First-principles data

When Ba2FeZrO6 (Fm-3m) is calculated with r2SCAN+U, the volume per atom is 13.6 Å³ per atom.